DFT results

the gas-phase dissociation SbMe2(NHMe)⁺ → SbMe2⁺ + NHMe was studied in ωB97M-V//ωB97X-D3(BJ) (remark: not checked against measurements), where its ΔE_diss(0 K) equals 2.37 eV.
Within ωB97M-V//ωB97X-D3(BJ), the gas-phase dissociation StBu⁺ (rearranged) → tBu + S⁺ (parent molecule: tert-butanethiyl radical) (remark: not checked against measurements) is found to have a ΔE_diss(0 K) of 7.06 eV.
ReO2Cl2⁻(g) → ReO2Cl(g) + Cl⁻(g) was studied in ωB97M-V//ωB97X-D3(BJ) (remark: not checked against measurements), where its ΔE_diss(0 K) equals 2.59 eV.
Within ωB97M-V//ωB97X-D3(BJ), the MgF + NH2⁺ product channel in the gas-phase dissociation of MgF(NH2)⁺ (remark: not checked against measurements) is found to have a ΔE_diss(0 K) of 5.70 eV.
the gas-phase dissociation GaF3(NCMe)⁻ → GaF2(NCMe)⁻ (as loosely held pieces) + F (NCMe: acetonitrile) was studied in ωB97M-V//ωB97X-D3(BJ) (remark: not checked against measurements), where its ΔE_diss(0 K) equals 3.74 eV.
the gas-phase dissociation Al(CH2SiMe3)Cl2⁻ → Al(CH2SiMe3)Cl + Cl⁻ was studied in ωB97M-V//ωB97X-D3(BJ) (remark: not checked against measurements), where its ΔE_diss(0 K) equals 2.39 eV.
the reaction ZrCl(NH2)3⁺(g) → Zr(NH2)3(g) + Cl⁺(g) was studied in ωB97M-V//ωB97X-D3(BJ) (remark: not checked against measurements), where its ΔE_diss(0 K) equals 9.56 eV.
Within ωB97M-V//ωB97X-D3(BJ), the reaction RuH2(PF3)4⁺(g) → RuH(PF3)4(g) + H⁺(g) (remark: not checked against measurements) is found to have a ΔE_diss(0 K) of 7.69 eV.
the gas-phase dissociation Ta(NtBu)(NH2)3⁻ → Ta(NtBu)(NH2)2⁻ + NH2 was studied in ωB97M-V//ωB97X-D3(BJ) (remark: not checked against measurements; the ion is at best metastable), where its ΔE_diss(0 K) equals 3.56 eV.
ReOCl3⁻(g) → ReOCl2(g) + Cl⁻(g) was studied in ωB97M-V//ωB97X-D3(BJ) (remark: not checked against measurements), where its ΔE_diss(0 K) equals 2.23 eV.
Cl loss from SeCl2⁺ to give SeCl⁺ in the gas phase was studied in ωB97M-V//ωB97X-D3(BJ) (remark: not checked against measurements), where its ΔE_diss(0 K) equals 2.55 eV.
the gas-phase dissociation SiF3(NMe2)⁺ → SiF3 + NMe2⁺ was studied in ωB97M-V//ωB97X-D3(BJ) (remark: not checked against measurements; a ground state's spin is unsure; the ion is taken intact, though it has a lower isomer), where its ΔE_diss(0 K) equals 4.46 eV.
Within ωB97M-V//ωB97X-D3(BJ), TiCl2I⁻(g) → TiCl2(g) + I⁻(g) (remark: not checked against measurements) is found to have a ΔE_diss(0 K) of 2.31 eV.
Within ωB97M-V//ωB97X-D3(BJ), the gas-phase dissociation Mo(CO)5(PH3)⁻ → Mo(CO)4(PH3)⁻ + CO (remark: not checked against measurements; the ion is at best metastable) is found to have a ΔE_diss(0 K) of 0.48 eV.
Within ωB97M-V//ωB97X-D3(BJ), C2H4 neutral loss (YCl3(C2H4)⁻ → YCl3⁻, gas phase) (remark: not checked against measurements) is found to have a ΔE_diss(0 K) of 1.18 eV.
Within ωB97M-V//ωB97X-D3(BJ), the gas-phase reaction RhH(PF3)2⁻ → RhH(PF3) + PF3⁻ (remark: not checked against measurements) is found to have a ΔE_diss(0 K) of 3.51 eV.